Q: What does PBEsol on r²SCAN+rVV10 geometries give for a free-standing (100) film of 8 cation layers cut from tetragonal (P42/nmc) ZrO2 (indexed on a 3.6 × 3.6 × 5.2 Å cell, at -1.5% biaxial strain, bare) (remark: not checked against measurements; the film left that phase as it relaxed, and what it became depends on the search)?
A: The slab excess energy over the equally strained bulk, divided by the combined area of both faces is 1.208 J/m2, the ΔE vs. unstrained bulk m-phase (P21/c) is 427.6 meV per cation and the vacuum-level difference ΔE_vac between the two sides (absolute value) is 0.00 eV.

Q: What does r²SCAN+rVV10 give for a vacuum-separated Hf0.5Zr0.5O2 (001) slab containing 2 cation planes and constructed from the non-centrosymmetric orthorhombic structure (space group Pca2_1) (polar axis c, Hf and Zr in alternate planes, with 2 × (O replaced by 2 F) on each face per 26 Å² cell, faces named by its polarization as cut) (remark: not checked against measurements; the film left that phase as it relaxed, and what it became depends on the search)?
A: The area-normalized excess energy ΔE/2A (average of both faces, relative to the crystal and free HF and H2O at 0 K) is -1.450 J/m2, the relative energy (references: monoclinic P21/c bulk, free HF and free H2O, 0 K) is -1157.0 meV per cation and the vacuum level (VL) offset of the +P face with respect to the −P face is 0.00 eV.

Q: What does PBEsol on r²SCAN+rVV10 geometries give for a vacuum-separated HfO2 (011) slab containing 4 cation planes and constructed from the non-centrosymmetric orthorhombic structure (space group Pca2_1) (polar axis c, 1×2 cell, with 1 × (O²⁻ added on the positive face and O²⁻ taken off on the negative face) per 74 Å² cell, faces named by its polarization as cut) (remark: not checked against measurements; the film left that phase as it relaxed, and what it became depends on the search)?
A: The slab energy in excess of the bulk crystal divided by the total area of both surfaces is 1.453 J/m2, the relative energy with the bulk monoclinic (P21/c) phase set to zero is 902.0 meV per cation, the energy change relative to the bare film per pair of surface charges added (negative = favorable) is -2.725 eV and the vacuum level (VL) offset of the +P face with respect to the −P face is 0.73 eV.